First-principles data

DFT-PBEsol run on cubic BaZrO3 (Pm-3m), -0.75% biaxial strain in the (001) plane finished: E(ε) − E(0) = 2.022 meV/atom, mean biaxial stress (tension positive) = -2.810 GPa
PET-OMAD-S+D3(BJ) (machine-learned potential) run on InGaAl2Sb4 (P-4m2), -2% uniaxial strain along [110] finished: E(ε) − E(0) = 1.551 meV/atom, uniaxial stress (tension positive) = -0.830 GPa
CHGNet 0.3.0+D3(BJ) (machine-learned potential) run on indium monoselenide (InSe) (R3m), (0001) biaxial strain, ε = -0.75% finished: E(ε) − E(0) = 0.339 meV/atom, mean biaxial stress (tension positive) = -0.241 GPa
MACE-MPA-0 (machine-learned potential) run on HfO2 (P42/nmc), -3% biaxial strain in the (001) plane finished: E(ε) − E(0) = 38.83 meV/atom, mean biaxial stress (tension positive) = -19.24 GPa